Simulation summary

In2AlGaSe2Te2 (space group Pm), sheet, 2 layers | r2SCAN+D3(BJ) (remark: doubtful) | electron affinity 4.84 eV
Mg5ZnO6 (space group C2/m), (100) surface, 19.2 Å film | GGA-PBE | electron affinity 1.94 eV
beta-Ge3N4(0001) (space group #176), slab thickness = 4.6 Å | GGA-PBEsol | electron affinity 5.66 eV
ordered Ga0.5Al0.5As(100) (space group #31), slab thickness = 10.1 Å | GGA-PBE | electron affinity 4.28 eV
SnSSe (space group #156), two-dimensional (2D) nanosheet, layer count 1 | LDA (remark: doubtful) | electron affinity 5.24 eV
rubidium oxide (Rb2O) (space group #166), (11-20) facet, slab thickness = 10.7 Å | r²SCAN | electron affinity 1.57 eV
InTeI (space group #14), two-dimensional (2D) nanosheet, layer count 1 | r2SCAN+D4 | electron affinity 4.05 eV
zinc blende CdTe(110) (space group #216), slab thickness = 11.7 Å | LDA | electron affinity 4.38 eV [observed: CdTe (cubic, F-43m): electron affinity 4.28 eV]
elpasolite ScKCs2Cl6(110), slab thickness = 7.8 Å | LDA | electron affinity 2.65 eV
In2GaAs3 (space group Imm2), (100) surface, 4.2 Å film | GGA-PBE | electron affinity 3.58 eV
SnGeBi4Te8 (space group #12), two-dimensional (2D) nanosheet, 2 monolayers | rev-vdW-DF2 | electron affinity 4.51 eV
ordered Sn0.5Si0.5(100) (space group #51), slab thickness 6.3 Å, H-passivated | GGA-PBE | electron affinity 3.39 eV
ordered In0.5Ga0.5Sb(11-20) (space group #156), slab thickness = 6.7 Å | PBE+D3(BJ) | electron affinity 4.21 eV
ordered Sn0.5Si0.5O2(010) (space group #65), slab thickness = 9.7 Å | GGA-PBE | electron affinity 5.62 eV
ordered PbS0.5Se0.5(11-20) (space group #156), slab thickness = 7.6 Å | HSE06@PBE | electron affinity 2.90 eV
alpha-KHF2(100), slab thickness = 8.2 Å | r²SCAN | electron affinity 0.85 eV
ordered CdSe0.6Te0.4(100) (space group #44), slab thickness = 9.0 Å | PBEsol+D3(BJ) | electron affinity 4.15 eV
GdNaSSe(11-20) (space group #160), slab thickness = 6.1 Å | GGA-PBEsol | electron affinity 3.57 eV
rutile MnF2 (space group P42/mnm), (001) surface, 8.3 Å film | GGA-PBEsol (remark: not the ground state) | electron affinity 2.79 eV
Pb6S5Se(10-10) (space group #164), slab thickness = 7.3 Å | HSE06@PBE | electron affinity 3.99 eV
Li4NH(001) (space group #88), slab thickness = 7.4 Å | PBE+D4 | electron affinity 1.37 eV
Ge2N2O, (110) film, about 9 Å thick | r²SCAN | electron affinity 5.04 eV
ordered InSe0.5S0.5(100) (space group #31), slab thickness = 6.1 Å | GGA-PBE | electron affinity 4.57 eV
α-cristobalite GeO2(001) (space group #92), slab thickness = 9.1 Å | GGA-PBEsol | electron affinity 6.07 eV
Sc2Ge2S5 (space group P-3m1), sheet, 2 layers | LDA | electron affinity 5.31 eV
Sn2ZrSe5S, two-dimensional (2D) nanosheet | r²SCAN | electron affinity 5.60 eV
Ga2AlP2Sb, (11-20) film, about 8 Å thick (on the ordered crystal's own axes) | TPSS | electron affinity 4.09 eV
hexagonal Li3P (space group P63/mmc), (11-20) surface, 10.6 Å film | rev-vdW-DF2 | electron affinity 3.38 eV
wurtzite AlN(10-10), slab thickness = 10.8 Å | PBEsol+D3(BJ) | electron affinity 3.08 eV [observed: AlN (P63mc): electron affinity 1.9 eV]
cubic AlSb(110), slab thickness = 19.6 Å | GGA-PBEsol | electron affinity 4.29 eV [observed: electron affinity 3.65 eV (single crystal, (110) face, photoelectric threshold minus gap)]
ordered Sc0.5Al0.5N(110) (space group #123), slab thickness = 12.8 Å | LDA | electron affinity 2.76 eV
AgHF2(11-20) (space group #166), slab thickness = 5.5 Å | GGA-PBEsol | electron affinity 3.92 eV